Calculated properties

According to HSEsol, Be2CdHgSe4 (I-42m) has a calculated energy gap of 1.97 eV. At the r²SCAN level, Co2AlInO8 (P-1) (lattice fixed to that of Ir2AlInO8) shows a density of states within about 0.4 eV of the Fermi energy of 0.393 states/eV per atom, a degree of spin polarisation around EF of -92.13 % and a maximum local spin moment of 0.868 Bohr magnetons. At the rev-vdW-DF2 level, Nb3S2Te4 (P3m1) shows a volume of 24.4 Å³ per atom. According to AK13, scheelite SrWO4 (I41/a) (+3% axial strain along [110] at fixed cross-section) has a calculated energy gap of 5.01 eV. According to GLLB-SC, Na2AgTlF6 (R3) (pressure: 7.5 GPa) (remark: doubtful: the result may have an error that comes from the set-up or the analysis) has an average electron effective mass of 0.65 m_0. According to GGA-PBEsol, RbAlP (C2/m) (+1.6% [010] uniaxial strain) has a hole conductivity effective mass (directional harmonic mean) of 0.445 m_0, a strain-induced change in total energy of 1.156 meV/atom and an applied uniaxial stress (σ > 0 for tension) of 0.966 GPa. According to GGA-PBEsol, InSeO3H (P-1) has a calculated energy gap of 2.25 eV. According to mBJ, Nb2SbO7F (Cmmm) (-1.5% equibiaxial strain in (001)) has a hole conductivity effective mass (directional harmonic mean) of 2.702 m_0.